1. tetragonal LaCu2ZnGa [I-4m2]: DFT-r2SCAN R at λ = 450 nm 52 %, R at λ = 550 nm 61 %, R at λ = 633 nm 66 %, R at λ = 650 nm 66 %
2. orthorhombic CaPb2PtO6 [Cmmm]: DFT-r2SCAN R at λ = 450 nm 18 %, R at λ = 550 nm 20 %, R at λ = 633 nm 24 %, R at λ = 650 nm 24 %